Calculated properties

- hcp Pt (space group P63/mmc): DFT-HSE06 Fermi velocity averaged over the Fermi surface 5.617 10⁵ m/s
- Cu$_4$ZnCdSi$_2$S$_4$Se$_4$ (space group P1, no. 1), uniaxial strain ∥ [010]: +1%: DFT-r2SCAN average volume per atom 20.1 Å³ per atom
- V$_6$AgSe$_8$ (space group R$\bar{3}$, no. 148): SevenNet-l3i5 (machine-learned potential) average volume per atom 19.8 Å³ per atom
- Pd$_6$MnNiS$_8$ (space group P2/m, no. 10), uniaxial strain ∥ [100]: -0.5%: DFT-PBEsol density of states within about 0.4 eV of the Fermi energy 0.297 states/eV per atom, spin polarisation in the vicinity of the Fermi level -33.10 %, largest on-site spin moment 3.525 Bohr magnetons, ΔE vs. the undeformed cell 0.114 meV atom⁻¹, σ (uniaxial, tension positive) -0.409 GPa
- YCoSi$_2$ (space group Cmcm, no. 63), using the LaCoSi$_2$ cell parameters: DFT-PBEsol density of states within about 0.2 eV of the Fermi energy 0.520 states/eV per atom
- LiNbRhTl (space group F-43m): BLYP C$_{44}$ 50.95 GPa, VRH Poisson's ratio 0.353, aggregate compressional wave velocity V$_P$ 4.114 km/s, shear sound speed (polycrystalline) 1.960 km/s, Debye characteristic temperature from elastic data 254.5 K
- TiPt$_2$Al (space group P4/mmm, no. 123), -2% equibiaxial strain in (001): DFT-PBEsol (remark: doubtful) ΔE vs. the undeformed cell 7.791 meV atom⁻¹
- Pb3Cl4Br2 (space group P-3m1): r2SCAN+rVV10 (remark: doubtful) directional harmonic mean hole mass ⟨1/m$_h$*⟩⁻¹ 2.006 m₀
- La$_6$InGe$_2$ (space group P$\bar{6}$2m, no. 189): DFT-HSE06 average volume per atom 31.1 Å³ per atom
- Ag3PtGa3Ge2 (space group P-62m): DFT-r2SCAN heat of formation 0.04 eV/atom
- CeMnCuGe$_2$ (space group I$\bar{4}$m2, no. 119): DFT-PBEsol heat of formation -0.44 eV/atom
- Co$_6$CdCu$_2$Si$_3$ (space group Cmmm, no. 65): EV93 density of states within about 0.4 eV of the Fermi energy 0.760 states/eV per atom
- Ga$_3$AlBSb$_5$ (space group R3m, no. 160), +1% equibiaxial strain in (0001): DFT-HSE06 computed bandgap 0.00 eV
- Ga2AlB2As5 (space group Cm), -1% biaxial strain in the (010) plane: DFT-r2SCAN average volume per atom 18.6 Å³ per atom
- Na$_2$CdSiSeS$_3$ (space group Cmc2$_1$, no. 36): PET-OMat-S (machine-learned potential) Voigt–Reuss–Hill shear modulus 11.20 GPa, Young's modulus (Voigt–Reuss–Hill average) 29.32 GPa, max. Γ phonon freq. (computed cell) 506.8 1/cm, configurational energy (Cm ordering taken as zero) -2.675 meV atom⁻¹, VRH Poisson's ratio 0.309, aggregate compressional wave velocity V$_P$ 3.489 km/s
- SrLa$_2$Pd$_9$ (space group R$\bar{3}$m, no. 166), under an applied pressure of 4 GPa: DFT-PBEsol average volume per atom 18.1 Å³ per atom